Computed values

Task: estimate the HSE06 ΔSCF on r²SCAN+rVV10 geometries result for an N atom (in N2O; bonded to N, and to C of the surface; accepting an H bond from O) of reacted N2O (turned into CH3N2O (with CH3 from the slab, on Si)) on TMS-functionalized α-cristobalite SiO2(101) with 2.4 O-TMS and 2.4 OH per nm² (adsorbate coverage of 0.61 per nm²) (remark: its lab check passed, but had no case like this; one of several forms of this termination; other products may be lower; less sure, as electrons probably drifted into a level that the hole pulls down).
Answer: N 1s binding energy (referenced to the vacuum level of the adsorbate-free surface, calibrated to one measured line) 405.30 eV